First-principles data

Q: What does r2SCAN give for a (0001) slab of ScAl2Si2 in No. 164 (film 12.3 angstroms in thickness) (remark: doubtful)?
A: The density of states N(E) averaged over approximately E_F ± 0.2 eV is 0.416 states/eV per atom.

Q: What does LDA give for a (101) slab of V8Cr in No. 139 (film 8.4 angstroms in thickness)?
A: The density of states N(E) averaged over approximately E_F ± 0.2 eV is 1.479 states/eV per atom.

Task: estimate the r2SCAN result for a (11-20) slab of Pt2CuZn in No. 166 (film 4.1 angstroms in thickness).
Answer: density of states N(E) averaged over approximately E_F ± 0.2 eV 0.877 states/eV per atom

Task: estimate the r2SCAN result for Fe5GaAl4 in No. 123 (remark: doubtful: it relaxed to a cell whose proportions differ from the given one's by over 8%).
Answer: density of states N(E) averaged over approximately E_F ± 0.2 eV 0.834 states/eV per atom, spin polarization around the Fermi energy -54.04 %, c11 11.92 GPa, c12 256.0 GPa, c13 44.96 GPa and c33 219.5 GPa

Task: estimate the PBEsol result for a (101) slab of Ti2Rh4Ni2B in No. 139 (film 8.8 angstroms in thickness).
Answer: density of states N(E) averaged over approximately E_F ± 0.2 eV 0.964 states/eV per atom

Task: estimate the r2SCAN result for HfPdCuIn in No. 216.
Answer: density of states N(E) averaged over approximately E_F ± 0.2 eV 0.362 states/eV per atom and average Fermi velocity 5.494 10⁵ m/s

Q: What does LDA give for a (110) slab of Hf2NiAg3 in No. 99 (film 9.7 angstroms in thickness)?
A: The density of states N(E) averaged over approximately E_F ± 0.2 eV is 0.670 states/eV per atom and the maximum local spin moment is 0.000 μ_B.

Q: What does PBEsol give for Fe4Co4PtNi in Amm2?
A: The density of states N(E) averaged over approximately E_F ± 0.2 eV is 1.067 states/eV per atom, the spin polarization around the Fermi energy is -41.92 %, the Hill-averaged shear modulus G_H is 87.62 GPa, the E_VRH is 230.0 GPa, the maximum local spin moment is 2.686 μ_B and the Poisson's ratio (Voigt–Reuss–Hill average) is 0.312.

Q: What does TM give for a (001) film of Y2PtSi (about 7 Å thick (on the ordered crystal's own axes)) (remark: doubtful)?
A: The density of states N(E) averaged over approximately E_F ± 0.2 eV is 0.404 states/eV per atom.

Q: What does HSE06 give for a (010) slab of MnCu2Zn6 in No. 12 (film 7.6 angstroms in thickness) (remark: not the ground state; doubtful)?
A: The density of states N(E) averaged over approximately E_F ± 0.2 eV is 0.315 states/eV per atom and the spin polarization around the Fermi energy is -22.70 %.

Task: estimate the BEEF-vdW result for the (010) surface of Ta2Nb3Ru in Cmmm (20.4 Å film).
Answer: density of states N(E) averaged over approximately E_F ± 0.2 eV 0.818 states/eV per atom

Task: estimate the r2SCAN result for a (100) slab of BaAu2Ga2 in No. 139 (film 9.1 angstroms in thickness).
Answer: density of states N(E) averaged over approximately E_F ± 0.2 eV 0.647 states/eV per atom

Task: estimate the r2SCAN result for a (001) slab of ZrRh8Sb2 in No. 71 (film 6.1 angstroms in thickness).
Answer: density of states N(E) averaged over approximately E_F ± 0.2 eV 1.236 states/eV per atom

Task: estimate the LDA result for a nanosheet of MoVS3Se in No. 8 (2-layer-thick film).
Answer: density of states N(E) averaged over approximately E_F ± 0.2 eV 0.549 states/eV per atom

Task: estimate the r2SCAN-L result for Tl6SePo2 in C2/m.
Answer: density of states N(E) averaged over approximately E_F ± 0.2 eV 0.056 states/eV per atom

Task: estimate the SCAN+rVV10 result for the (11-20) surface of Y3GeTe2 in P-3m1 (8.5 Å film).
Answer: density of states N(E) averaged over approximately E_F ± 0.2 eV 0.495 states/eV per atom

Q: What does TM give for HfRuNiSi2 in No. 119?
A: The density of states N(E) averaged over approximately E_F ± 0.2 eV is 0.451 states/eV per atom.

Q: What does HSE06 give for a (110) slab of Sc4TiN5 in No. 139 (film 6.6 angstroms in thickness)?
A: The density of states N(E) averaged over approximately E_F ± 0.2 eV is 0.122 states/eV per atom.

Task: estimate the LDA (VWN) result for Hf2O in No. 58.
Answer: density of states N(E) averaged over approximately E_F ± 0.2 eV 0.327 states/eV per atom

Q: What does r2SCAN give for a (11-20)-oriented film of MgIr2Zn6 (~7 Å slab cut parallel to {10-10} of the hexagonal parent structure, with In occupying the outermost Zn sites)?
A: The density of states N(E) averaged over approximately E_F ± 0.2 eV is 0.379 states/eV per atom.

Task: estimate the r2SCAN-L result for Mg2Tl in No. 189.
Answer: density of states N(E) averaged over approximately E_F ± 0.2 eV 0.391 states/eV per atom

Task: estimate the r2SCAN-L result for a (001) slab of HfFeGe in No. 129 (film 12.4 angstroms in thickness).
Answer: density of states N(E) averaged over approximately E_F ± 0.2 eV 0.464 states/eV per atom

Q: What does PBEsol give for a (100) slab of Au5Ag4In2 in No. 55 (film 10.5 angstroms in thickness)?
A: The density of states N(E) averaged over approximately E_F ± 0.2 eV is 0.338 states/eV per atom.

Q: What does PBEsol give for a (100) slab of HfZrSn in No. 62 (film 11.7 angstroms in thickness)?
A: The density of states N(E) averaged over approximately E_F ± 0.2 eV is 1.098 states/eV per atom.